DFT results

HSE06 hybrid DFT run on O vacancy with 2 added H atoms near the amorphous Al2O3/amorphous InGaZn4O7 interface, 6.4 Å from interface 1 on the amorphous InGaZn4O7 side (remark: one site in one model; the glass itself may hold the carrier; the passivant doesn't stay bonded at the defect; a nearby site is lower; a lower state of another sort isn't counted; includes a wider rearrangement of the stack; this method missed its lab check) finished: thermodynamic charge-state transition energy (+4/+2) measured from the valence band top of amorphous InGaZn4O7 = 1.97 eV